ReB2 in contact with AlN(10-10) / r²SCAN / interface energy per unit area: 3.26 J m⁻²
CaZrO3–Ba0.5Sr0.5Sn0.75Ge0.25O3 heterointerface on CaZrO3(001) / a dielectric-dependent hybrid + SOC / valence-band offset (CaZrO3 minus Ba0.5Sr0.5Sn0.75Ge0.25O3): 0.054 eV / computed band gap of CaZrO3: 6.155 eV / computed band gap of Ba0.5Sr0.5Sn0.75Ge0.25O3: 3.276 eV
ZrN(100) [Fm-3m]/NbTe4(110) [P4/mcc] interface / r²SCAN+rVV10 / W_sep: 1.02 J m⁻² / shortest film–substrate distance: 2.66 Å / work function of ZrN minus that of NbTe4: -1.79 eV
MgAl2O4(100) [Fd-3m]/Au(100) [Fm-3m] interface / r²SCAN+rVV10 (remark: an idealized interface; this method failed its lab check) / inverse interfacial capacitance density in the optical limit: 1.2 m²/F / EOT increase with ions held fixed: 0.4 Å